First-principles data

## Cs₂Ca₂SbBi (P4mm)
DFT (PBEsol) results
remark: doubtful
hole mass (harmonic mean over directions): 2.496 m_e

## InAl₂P₂As (I4̄m2)
DFT (PBEsol) results
hole mass (harmonic mean over directions): 0.245 m_e
shear modulus (Hill average): 38.80 GPa
Young's modulus (Hill average): 99.31 GPa
elastic constant C11: 135.7 GPa
elastic constant C12: 33.17 GPa

## In₅As₃S₂O (Pmm2)
HSE12 results
hole mass (harmonic mean over directions): 0.210 m_e

## TeSe3O (P1)
DFT (PBEsol) results
remark: doubtful
hole mass (harmonic mean over directions): 0.774 m_e

## BaTiPb2O6 (P4mm)
DFT (PBEsol) results
hole mass (harmonic mean over directions): 1.629 m_e

## Na3Ag2AuF6 (C2/m)
AM05 results
remark: doubtful
hole mass (harmonic mean over directions): 5.334 m_e

## BaLaCuSe₃ (Cmcm)
r²SCAN+D3(BJ) results
hole mass (harmonic mean over directions): 0.630 m_e

## CuAgZnGeS4 (I-4)
PBEsol+D3(BJ) results
hole mass (harmonic mean over directions): 0.252 m_e
highest zone-centre vibration of the computed cell: 384.6 cm⁻¹

## Ba₂CaSnSeS₃ (Pm)
DFT (PBEsol) results
remark: doubtful
hole mass (harmonic mean over directions): 0.533 m_e

## Ca₂HgP₂ (I4/mmm)
LAK results
hole mass (harmonic mean over directions): 0.452 m_e

## BaCd2O3 (P-3m1)
HLE16 results
remark: doubtful
hole mass (harmonic mean over directions): 1.417 m_e

## In₃GaS₂Se₄ (P1)
DFT (PBEsol) results
remark: doubtful
hole mass (harmonic mean over directions): 1.145 m_e

## Sn₄S₆TeSe (P1)
optB88-vdW results
remark: doubtful
hole mass (harmonic mean over directions): 0.730 m_e

## MgTiRhAl (F4̄3m)
TM results
hole mass (harmonic mean over directions): 1.030 m_e

## SrCaNCl (R3̄m)
DFT-LDA results
remark: doubtful
hole mass (harmonic mean over directions): 2.139 m_e

## Ba₃TiS₄O (R3m)
TASK results
remark: doubtful
hole mass (harmonic mean over directions): 2.386 m_e